NaC4Bi2Se [P2/m, #10] | r2SCAN+rVV10 | net spin moment 0.00 μB per atom
TiSiSe [P4/nmm, #129] | r²SCAN | net spin moment 0.00 μB per atom
IrMnTe4 [P2/m, #10] | r²SCAN (remark: the magnetic order is undecided) | net spin moment 0.61 μB per atom
Mg8Hg7RhTe16 [R3m] | r2SCAN+rVV10 | net spin moment 0.00 μB per atom
CsMo6S12 [P-1] | r²SCAN | net spin moment 0.00 μB per atom
In2Mo2TiC2 [P3m1, #156] | r²SCAN | net spin moment 0.00 μB per atom
francium astatide [Pm-3m, #221] | r2SCAN+rVV10 | net spin moment 0.00 μB per atom
In15GeIrSi7O40 [P1] | r2SCANh | net spin moment 0.00 μB per atom
KBe6I13 [R-3] | r2SCAN+rVV10 | net spin moment 0.00 μB per atom
Al2CuO4H [R-3m, #166] | r2SCAN+U | net spin moment 0.00 μB per atom
Pt3Cu2K2S8 [C2/m, #12] | r²SCAN | net spin moment 0.00 μB per atom
TlLa2O2 [I4/mmm] | r²SCAN | net spin moment 0.00 μB per atom
iron rhodium [P4/nmm, #129] | r²SCAN | net spin moment 2.16 μB per atom [expt.: FeRh (CsCl-type, Pm-3m): saturation moment per atom 1.85 μB (polycrystal, 52.0 at.% Rh; high-temperature ferromagnetic phase, extrapolated to 0 K, magnetization)]
Pt2Zr3LiN [Fd-3m, #227] | r²SCAN | net spin moment 0.00 μB per atom
Be2ZnN2 [P-3m1, #164] | r²SCAN | net spin moment 0.00 μB per atom
AlVO4 [P3121] | r2SCANh | net spin moment 0.00 μB per atom
silver cobalt oxide [P63/mmc, #194] | r2SCAN+U+rVV10 | net spin moment 0.00 μB per atom
Pt4Ni3 [R3, #146] | r²SCAN | net spin moment 0.60 μB per atom
Tl2AgAuHfTe4 [Pccm] | r²SCAN | net spin moment 0.00 μB per atom
Al5Ir5Os5Ti2ZrHf2 [P4mm, #99] | r²SCAN | net spin moment 0.00 μB per atom
Mo7NbK2S16 [P1, #1] | r²SCAN | net spin moment 0.00 μB per atom
ordered Ta0.5Nb0.5N [P-6, #174] | r²SCAN | net spin moment 0.00 μB per atom
TaThGaSrN3 [Cmcm, #63] | r²SCAN | net spin moment 0.00 μB per atom
Au2LaSi2 [I4/mmm, #139] | r²SCAN | net spin moment 0.00 μB per atom